Calculated properties

At the r2SCAN on r2SCAN+rVV10 geometries level, an O atom (in HO2; bonded to O, and to 2 Hf of the surface) of reacted H2O2 (split into HO2 (on Hf) and H (on O)) on pristine monoclinic HfO2(-111) (coverage 0.76 per nm²) (remark: other products may be lower; less sure, as electrons probably drifted into a level that the hole pulls down) shows a Bader atomic charge q(O) in the core-hole final state, hole charge counted of -0.34 e and a ΔN_Bader of the adsorbate (core-hole state minus ground state, overestimates charge transfer) of 0.41.
At the r2SCAN meta-GGA level, Na_Cu in cuprite red copper oxide (charge 0) shows an average partial charge from Bader analysis of 2 oxygen atoms 2.1 Å away from the defect center of -1.14 e, an average partial charge from Bader analysis of 8 copper atoms 3.1 Å away from the defect center of 0.54 e, an average partial charge from Bader analysis of 4 copper atoms 3.2 Å away from the defect center of 0.54 e and an average partial charge from Bader analysis of 5 oxygen atoms 3.5 Å away from the defect center of -1.11 e.
According to r2SCAN on r2SCAN+rVV10 geometries, an O atom (bonded to H and C, and to Ta of the surface; donating an H bond to O) of intact adsorbed acetylacetone (enol) on bare cubic TaN(100), distorted (coverage 0.65 per nm²) (remark: the thin slab distorts; the surface is metastable, as it has a lower form; at best metastable, as a reacted form is lower) has a ground-state Bader charge of O of -1.18 e, a Bader atomic charge q(O) in the core-hole final state, hole charge counted of -0.77 e and a ΔN_Bader of the adsorbate (core-hole state minus ground state, overestimates charge transfer) of 0.49.
At the r2SCAN meta-GGA level, the As_Si–V_Si pair in α-quartz silicon(IV) oxide in #154 (charge -3) shows a Bader charge of one O atom 1.1 Å from the defect center of -1.61 e, a Bader charge of one Si atom 1.7 Å from the defect center of 3.23 e, a Bader charge of one Si atom 1.8 Å from the defect center of 3.21 e, a Bader charge of one O atom 1.9 Å from the defect center of -1.60 e, a Bader charge of one O atom 2.4 Å from the defect center of -1.60 e and a Bader charge of one O atom 2.8 Å from the defect center of -1.01 e.
According to r2SCAN on r2SCAN+rVV10 geometries, an O atom (bonded to 3 Co of the surface) of reacted N2O (split into N2 (on Co) and O (on Co)) on bare Co(0001) slab (coverage 1.19 per nm²) (remark: other products may be lower) has a ground-state Bader charge of O of -0.97 e, a Bader atomic charge q(O) in the core-hole final state, hole charge counted of -0.71 e, a ground-state μ_spin(O) of 0.20 μ_B, an O local magnetic moment (spin part, with core hole) of 0.10 μ_B and a ΔN_Bader of the adsorbate (core-hole state minus ground state, overestimates charge transfer) of 0.76.
According to r2SCAN on r2SCAN+rVV10 geometries, a surface O atom (bonded to 5 Al; 2.1 Å below the adsorbate-free surface's top heavy atom; one of 3 alike) beside reacted GeCl4 (split into Cl3Ge (on Al and O) and Cl (on Al)) on bare α-Al2O3(0001) (coverage 0.73 per nm²) (remark: other products may be lower) has a ground-state Bader charge of O of -1.70 e, a Bader atomic charge q(O) in the core-hole final state, hole charge counted of -0.99 e and a highest minus lowest initial-state O 1s core-level shift (CLS) among like atoms of 0.26 eV.
At the r2SCAN on r2SCAN+rVV10 geometries level, an O atom (bonded to H and C, and to Ti of the surface) of intact adsorbed hexafluoroacetylacetone (enol) on bare TiSi2 (001) substrate (C54 phase) (coverage 0.64 per nm²) (remark: the thin slab distorts; the surface is metastable, as it has a lower form) shows a ground-state Bader charge of O of -1.23 e, a Bader atomic charge q(O) in the core-hole final state, hole charge counted of -0.82 e and a ΔN_Bader of the adsorbate (core-hole state minus ground state, overestimates charge transfer) of 0.53.
According to r2SCAN on r2SCAN+rVV10 geometries, an O atom (bonded to O and 3 Mg of the surface) of reacted atomic O (turned into HO2 (with OH from the slab, on Mg)) on MgO(111) after surface hydroxylation, with 13.1 OH/nm² in bridging positions (coverage 1.09 per nm²) (remark: other products may be lower; less sure, as electrons probably drifted into a level that the hole pulls down) has a Bader atomic charge q(O) in the core-hole final state, hole charge counted of -0.43 e and a ΔN_Bader of the adsorbate (core-hole state minus ground state, overestimates charge transfer) of 0.62.
According to r2SCAN on r2SCAN+rVV10 geometries, an O atom (bonded to Mo, and to Si and Co of the surface; one of 2 alike) of intact adsorbed MoO2Cl2 on pristine CoSi2(111) terminated by a complete Si–Co–Si triple layer (coverage 0.91 per nm²) (remark: partly dissociated, with a bond stretched by over 18%) has a ground-state Bader charge of O of -1.31 e, a Bader atomic charge q(O) in the core-hole final state, hole charge counted of -0.86 e and a ΔN_Bader of the adsorbate (core-hole state minus ground state, overestimates charge transfer) of 0.69.
According to r2SCAN meta-GGA, Al on Ga's site next to F on O's site in InGaZnO4 in P2/m (Ga and Zn ordered in rows, charge +1, on the O site with 1 Ga at 1.94 Å and 3 In at 2.21 to 2.23 Å) has an average partial charge from Bader analysis of 2 oxygen atoms 2.0 Å away from the defect center of -1.44 e, a Bader charge of one O atom 2.1 Å from the defect center of -1.45 e, a Bader charge of one O atom 2.9 Å from the defect center of -1.40 e, an average partial charge from Bader analysis of 3 indium atoms 3.1 Å away from the defect center of 1.94 e, a Bader charge of one Ga atom 3.4 Å from the defect center of 1.93 e and an average partial charge from Bader analysis of 2 oxygen atoms 3.7 Å away from the defect center of -1.27 e.
At the r2SCAN on r2SCAN+rVV10 geometries level, an O atom (bonded to C, and to 2 Mo of the surface) of intact adsorbed RuCpEt(CO)2 on Mo(110) with half a monolayer of O adsorbed at three-fold hollows in a (2×1) pattern (coverage 0.89 per nm²) shows a ground-state Bader charge of O of -1.17 e, a Bader atomic charge q(O) in the core-hole final state, hole charge counted of -0.77 e and a ΔN_Bader of the adsorbate (core-hole state minus ground state, overestimates charge transfer) of 0.79.
At the r2SCAN on r2SCAN+rVV10 geometries level, a surface O atom (bonded to 3 Ru, and to Mo of the adsorbate; 0.1 Å above the adsorbate-free surface's top heavy atom) beside intact adsorbed MoF6 on Ru(0001) slab with an ordered (2×2) overlayer of O adatoms in threefold hcp positions (¼ monolayer) (coverage 0.99 per nm²) (remark: partly dissociated, with a bond stretched by over 18%) shows a ground-state Bader charge of O of -0.94 e and a Bader atomic charge q(O) in the core-hole final state, hole charge counted of -0.69 e.
According to r2SCAN meta-GGA, V_Zr in zircon-type ZrSiO4 (charge -4, atom: O with 1 Si at 1.59 Å and 1 Zr at 2.06 Å, 2.2 Å from the defect) has a ground-state Bader charge of O of -1.44 e and a Bader charge difference Δq of O (defective minus pristine crystal) of 0.04 e.
According to r2SCAN meta-GGA, an O atom (bonded to 1 Ti at 1.70 Å and 1 Mg at 1.96 Å with an angle of 127°; bonded to the added Mg; 2.0 Å into the monoclinic HfO2(010) from the electrode's outer plane) at Mg on Hf's site (3.2 Å into the monoclinic HfO2(010) from the electrode's outer plane) in a stack of MIM structure with a monoclinic HfO2(010) dielectric, TiN(001) electrodes and 3.7 × 10¹⁴ cm⁻² of excess O (remark: one small model of the interface) has a ground-state Bader charge of O of -1.16 e and a number of electrons gained by the core-ionized atom in bands within ~1 eV of EF of 0.00.
At the r2SCAN meta-GGA level, Ru_Zr in baddeleyite (zirconium(IV) oxide) (charge -2, atom: O with 3 Zr at 2.12 to 2.24 Å and 1 Ru at 2.34 Å, 2.3 Å from the defect) shows a ground-state Bader charge of O of -1.30 e and a Bader charge difference Δq of O (defective minus pristine crystal) of 0.06 e.
At the r2SCAN on r2SCAN+rVV10 geometries level, an O atom (bonded to C; O-C 1.18 Å) of intact adsorbed Co(CO)3(NO) on bare Si(100), with buckled dimers (p(2×2)) (coverage 0.85 per nm²) shows a ground-state Bader charge of O of -1.12 e.
According to r2SCAN meta-GGA, oxygen on a nitrogen site at an I2-type (0001) stacking fault in indium mononitride in #186 (charge +1) has a Bader charge on O at the site closest to the fault plane of -1.30 e, a nearest-neighbour distance of O at the site closest to the fault plane of 2.235 Å, a Q_Bader(O), far from the fault of -1.31 e and a shortest interatomic distance to O at a site far from the fault of 2.233 Å.
According to r2SCAN meta-GGA, the C_O–Mg_Hf pair in ordered Hf0.5Zr0.5O2 in #7 (polar orthorhombic phase, Hf and Zr in alternate (001) planes, charge +2, on the O site with 2 Hf at 2.04 to 2.13 Å and 1 Zr at 2.17 Å) has a Bader charge of one O atom 3.1 Å from the defect center of -1.31 e, an average partial charge from Bader analysis of 4 oxygen atoms 3.2 Å away from the defect center of -1.35 e, a Bader charge of one O atom 3.4 Å from the defect center of -1.32 e, a Bader charge of one O atom 3.5 Å from the defect center of -1.34 e, a Bader charge of one O atom 3.6 Å from the defect center of -1.33 e and a Bader charge of one Zr atom 3.7 Å from the defect center of 2.67 e.
According to r2SCAN meta-GGA, N on O's site next to Sn on Ga's site in β-Ga2O3 in C2/m (charge 0, on the O site with 4 Ga at 1.87 to 2.07 Å and the Ga site with 6 O at 1.94 to 2.07 Å) has an average partial charge from Bader analysis of 5 oxygen atoms 3.1 Å away from the defect center of -1.30 e, an average partial charge from Bader analysis of 2 oxygen atoms 3.7 Å away from the defect center of -1.30 e and a Bader charge of one Ga atom 4.4 Å from the defect center of 1.91 e.
According to r2SCAN meta-GGA, an additional O atom in a-TaC (in one cell, at the highest saddle of the easiest endless path, with nearby atoms Ta 1.96, Ta 1.99, Ta 2.05 Å away) (remark: a learned potential made the glass) has a net Bader charge of the oxygen atom of -1.24 e, an approximate partial atomic volume of oxygen of 9.4 Å^3 and a maximum atomic displacement in the host (occurring for C) of 0.44 Å.
According to r2SCAN on r2SCAN+rVV10 geometries, a surface O atom (bonded to 6 La; 3.2 Å below the surface's top heavy atom; one of 2 alike) of hydroxylated hexagonal La2O3(0001) with a surface OH concentration of 10.0 × 10¹⁴ cm⁻² (remark: one of several forms of this termination; the surface is metastable, as it has a lower form; a little less sure, as it converged slowly) has a Bader atomic charge q(O) in the core-hole final state, hole charge counted of -0.86 e.
At the r2SCAN on r2SCAN+rVV10 geometries level, an O atom (bonded to 2 Si of the surface) of reacted O3 (split into O (on Si) and O2 (on N and Si)) on clean (0001) surface of β-Si3N4 (coverage 0.67 per nm²) (remark: the surface is metastable, as it has a lower form; other products may be lower) shows a ground-state Bader charge of O of -1.61 e, a Bader atomic charge q(O) in the core-hole final state, hole charge counted of -0.92 e and a ΔN_Bader of the adsorbate (core-hole state minus ground state, overestimates charge transfer) of 0.31.
At the r2SCAN meta-GGA level, the F_O–Si_In pair in bixbyite diindium trioxide (charge +2, on the In site with 6 O at 2.13 to 2.23 Å) shows a Bader charge of one O atom 4.0 Å from the defect center of -1.28 e, a Bader charge of one O atom 4.1 Å from the defect center of -1.28 e and a Bader charge of one In atom 4.3 Å from the defect center of 1.91 e.
According to r2SCAN on r2SCAN+rVV10 geometries, an O atom (bonded to C and Ti, and to Al of the surface; one of 3 alike) of intact adsorbed Ti(OMe)4 on bare NiAl(110) (coverage 1.08 per nm²) has a ground-state Bader charge of O of -1.35 e, a Bader atomic charge q(O) in the core-hole final state, hole charge counted of -0.82 e, a ΔN_Bader of the adsorbate (core-hole state minus ground state, overestimates charge transfer) of 0.51 and a highest minus lowest initial-state O 1s core-level shift (CLS) among like atoms of 0.47 eV.
According to r2SCAN meta-GGA, W_Ti in tetragonal strontium titanium trioxide (charge +2, atom: O with 1 W at 1.91 Å, 1 Ti at 2.08 Å and 4 Sr at 2.72 to 2.92 Å, 1.9 Å from the defect) has a ground-state Bader charge of O of -1.26 e and a Bader charge difference Δq of O (defective minus pristine crystal) of 0.05 e.